DFT results

crystal  case  theory  remark  nearest-neighbour Zn–O distance, charge state 0 [Å]  distance of the Zn atom from the lattice site, charge 0 [Å]  nearest-neighbour Zn–O distance, charge state -1 [Å]  distance of the Zn atom from the lattice site, charge -1 [Å]  nearest-neighbour Zn–O distance, charge state -2 [Å]  distance of the Zn atom from the lattice site, charge -2 [Å]
zircon-type ZrSiO4  Zn-for-Si substitution  DD-RSH-CAM  this charge state isn't settled  1.82  0.09  1.83  0.22  1.87  0.00